{"compound": "Ca₆N₂Te₃", "space_group": "I4/mmm", "method": "r²SCAN+rVV10", "effective mass of conduction electrons within the a–b plane [mₑ]": 0.71, "electron effective mass along [001] [mₑ]": 0.86}
{"compound": "YNiB4", "space_group": "I4/mmm", "method": "r²SCAN", "main component Vzz of the EFG tensor at Ni [×10²¹ V/m²]": -3.46, "ηQ(Ni)": 0.79, "unsigned quadrupole coupling constant (QCC) of Ni [MHz]": 13.6, "highest-frequency Ni NQR line [MHz]": 7.45}
{"compound": "C₁₁H₁₂N₆O₃", "space_group": "Cc", "method": "HSE06", "calculated E_gap [eV]": 4.15}
{"compound": "BTiW", "space_group": "Fmmm", "method": "r²SCAN", "minimum B–B interatomic distance [angstrom]": 2.33, "shortest W–B distance [angstrom]": 2.37, "shortest Ti–B distance [angstrom]": 2.41}
{"compound": "Ba₁₂IrPd₆", "space_group": "R-3", "method": "r²SCAN", "DOS at EF [per eV per atom]": 0.71}
{"compound": "In₂Se₆Ta₂Ti", "space_group": "C2/m", "method": "r²SCAN+rVV10", "5s-projected local density of states at the Fermi level per eV per indium atom": 0.070, "5p-projected local density of states at the Fermi level per eV per indium atom": 0.25, "3d-projected local density of states at the Fermi level per eV per titanium atom": 1.11, "5d-projected local density of states at the Fermi level per eV per tantalum atom": 0.56, "4p-projected local density of states at the Fermi level per eV per selenium atom": 0.083}
{"compound": "Co₂Hf₂In₅Zr₂", "space_group": "P2/m", "method": "r²SCAN", "average Bader volume of Hf [Å³]": 15.6, "average Bader volume of Zr [Å³]": 16.0, "average Bader volume of Co [Å³]": 16.9, "average Bader volume of In [Å³]": 24.8}
{"compound": "B₄Co₁₁Gd₃", "space_group": "P6/mmm", "measured": "saturation moment per atom = 0.633 μB", "method": "r²SCAN", "saturation magnetization [T]": 0.58, "electron spin polarisation at εF [%]": 50}
{"compound": "Nb₂Ru₅Ta", "space_group": "Pbam", "method": "r²SCAN", "average Bader charge of Ta [e]": 1.32, "average Bader charge of Nb [e]": 1.33, "average Bader charge of Ru [e]": -0.80}
{"compound": "PbPtO4", "space_group": "C2/m", "method": "r²SCAN+rVV10", "effective hole mass along a direction tilted 8° from the c axis [mₑ]": 1.3, "valence-band hole effective mass at an angle of 8° to the reciprocal axis a* [mₑ]": 2.1, "b-axis hole mass mh,b [mₑ]": 3.4}
{"compound": "AuNb₃Rh₂", "space_group": "P4/mmm", "method": "r²SCAN", "interband part of Im ε(ω) at a photon energy of 0.5 eV": 107, "interband part of Im ε(ω) at a photon energy of 0.75 eV": 56, "interband part of Im ε(ω) at a photon energy of 1 eV": 51, "interband part of Im ε(ω) at a photon energy of 1.25 eV": 35, "interband part of Im ε(ω) at a photon energy of 1.5 eV": 32, "interband part of Im ε(ω) at a photon energy of 2 eV": 29}
{"compound": "AgAl₃Ca₃Sn₂", "space_group": "P-62m", "method": "r²SCAN", "unscreened intraband plasma energy [eV]": 2.92, "lowest principal unscreened plasma frequency [eV]": 2.85, "lowest volume plasmon energy Ep [eV]": 13.10, "Q_LSP (−ε′/ε″) at 633 nm": 0.05, "solar absorptance of an opaque sample [%]": 42, "daylight transmittance of a 10 nm film [%]": 20}
{"compound": "BiFMgO₂", "space_group": "P2₁/m", "method": "r²SCAN", "formation energy from the elements [eV atom⁻¹]": -2.35}
{"compound": "P₂Sc₆SiTe₃", "space_group": "C2/m", "method": "r²SCAN", "bandgap calculated with spin–orbit coupling (SOC) [eV]": 0.00}
{"compound": "ZrAgInGa", "space_group": "Pmmm", "method": "r²SCAN", "Re(ε) at 633 nm": 7.0, "ε″(633 nm)": 21}
{"compound": "Au₄InSb₂Sn", "space_group": "I4/mmm", "method": "r²SCAN", "worst-axis ρ0λ [×10⁻¹⁶ Ω m²]": 10.6}
{"compound": "BrClK", "space_group": "C2/m", "method": "r²SCAN+rVV10", "slope of Eg versus pressure [meV/GPa]": 36.3, "calculated slope of Eg versus the natural logarithm of volume [eV]": -0.54, "calculated dE_g^dir/d ln V [eV]": -0.54, "bulk modulus B [GPa]": 14.8}
{"compound": "Cl₆RbSrTi", "space_group": "Cc", "method": "r²SCAN+U+rVV10", "average Bader charge of Rb [e]": 0.87, "average Bader charge of Sr [e]": 1.66, "average Bader charge of Ti [e]": 1.92, "average Bader charge of Cl [e]": -0.74}
{"compound": "Gd2H4S", "space_group": "R-3m", "method": "r²SCAN", "single-crystal elastic constant C11 [GPa]": 195, "single-crystal elastic constant C12 [GPa]": 49.0, "single-crystal elastic constant C13 [GPa]": 32.1, "single-crystal elastic constant C33 [GPa]": 176, "single-crystal elastic constant C44 [GPa]": 47.3, "single-crystal elastic constant C14 [GPa]": 6.8}
{"compound": "Cu₂FeZn₈", "space_group": "C2/m", "method": "r²SCAN", "net magnetic moment μ [μB/atom]": 0.00}
{"compound": "MgRu₅Si₂Zr₂", "space_group": "P4/mbm", "method": "r²SCAN", "Re(ε) at 633 nm": 9.5, "ε″(633 nm)": 22}
{"compound": "B₂Ca₃Pt₇", "space_group": "R-3m", "method": "r²SCAN", "volume [Å^3/atom]": 16.5}
{"compound": "La3AgFe4O12", "space_group": "Pm", "method": "r²SCAN+U", "density [g cm⁻³]": 6.67}
{"compound": "Ba₂PdPt₂", "space_group": "Immm", "method": "r²SCAN", "5d-projected local density of states at the Fermi level per eV per barium atom": 0.15, "4d-projected local density of states at the Fermi level per eV per palladium atom": 0.37, "5d-projected local density of states at the Fermi level per eV per platinum atom": 0.24}